First-principles data

| formula | symmetry | theory | ρ(300 K) [uOhm cm] | experiment |
|---|---|---|---|---|
| NbMo$_{2}$ | P-3m1, trigonal | GGA-PBEsol | 4.2 | - |
| CrB-type yttrium monosilicide | - | GGA-PBEsol | 23.2 | resistivity = 51 μΩ cm (293 K) |